Computed values

Within DFT-PBEsol, Al2InN3 (P3m1, no. 156) (under biaxial strain of +1.5% in the (10-10) plane) is found to have a V/N of 12.3 Å³ per atom.